crystal; symmetry; system; method; remark; result; measured
AlInO3; I4/mcm; -; GGA-PBE; -; volume per atom 10 Å³ per atom; -
BeBi3PS4; P-43m; -; GGA-PBE; doubtful; mh* (harmonic average over directions) 0.415 m_0; -
ordered Ge0.25Si0.75O2; C2; +1.6% isotropic strain within the (001) plane; DFT-LDA; -; volume per atom 14 Å³ per atom; -
In2PAs; Pm; -; GFN1-xTB (tight binding); -; min. optical phonon freq. at Γ (imag. as negative) 11.00 cm⁻¹; -
β-cristobalite silica; I-42d; -; B3LYP; -; calculated E_gap 7.8 eV; SiO2 (hexagonal, P3121): band gap = 8.9 eV (direct)
HfSnPb2O6; R3m; uniaxial strain ε = -3% along [11-20]; PET-MAD-S 1.6 (machine-learned potential); -; volume per atom 14 Å³ per atom; -
CrNb4TaN6; P3m1; uniaxial strain ε = -0.8% along [11-20]; vdW-DF-cx; -; "D(E) averaged from about 0.4 eV below to about 0.4 eV above EF 0.297 states/eV per atom; E_strain 1.143 meV atom⁻¹; longitudinal stress in uniaxial tension (+) or compression (−) -4.513 GPa"; -
SnWS4; P3m1; at the lattice parameters of WSnSe4; rev-vdW-DF2; -; D(E) averaged from about 0.2 eV below to about 0.2 eV above EF 0.304 states/eV per atom; -
K3AgCr2O8; P-3m1; +1.12% shear strain between [0001] and [1-100]; GGA-PBE; -; "nearest-neighbor distance averaged over all atoms 1.943 Å; shortest center-to-vertex distance in the Ag coordination polyhedron 2.405 Å; maximum first-shell bond length around silver 2.435 Å"; -
NbV2TiO8; Cmmm; uniaxial strain ε = -1.5% along [100]; SCAN; -; "D(E) averaged from about 0.4 eV below to about 0.4 eV above EF 0.279 states/eV per atom; spin polarisation near the Fermi level 98.89 %; largest single-site spin moment (m_max) 1.400 μ_B"; -
MnKRbF4; I4mm; -; CHGNet 0.3.0+D3(BJ) (machine-learned potential); -; "GH 15.81 GPa; modulus of elasticity (Hill average) 42.29 GPa; elastic constant C11 86.95 GPa; elastic constant C12 24.40 GPa; elastic constant C13 24.46 GPa; elastic constant C33 70.93 GPa"; -
BiPb2ScO6; Fm-3m; -; r2SCAN meta-GGA; -; volume per atom 14 Å³ per atom; -